Computed values

Calculations on CaScSe₂ (P4/nmm) with PET-MAD-S 1.6 (machine-learned potential) yield a C44 of 24.92 GPa, a Poisson's ratio ν_H in the Hill approximation of 0.254, a polycrystalline longitudinal sound velocity of 5.045 km s⁻¹, an isotropic aggregate V_S of 2.897 km s⁻¹ and a Debye characteristic temperature from elastic data of 336.6 K.

Calculations on the (010) surface plane of CoPt₆Ni₅ (Cmmm) (11.4-Å-thick slab) with DFT-r2SCAN yield a surface energy per unit area of 2.27 J/m^2.

With DFT-HSE06, we obtain for Ir substituting for Pt in PtAg3 (Pm-3m) (1 in 8) an electronic DOS in a window of about ±0.4 eV centered on the Fermi energy of 0.288 states/eV per atom.

Calculations on the (010) surface plane of Ba₂SnBi₂ (Immm) (11.1-Å-thick slab) with MGGAC yield an electronic DOS in a window of about ±0.2 eV centered on the Fermi energy of 0.540 states/eV per atom.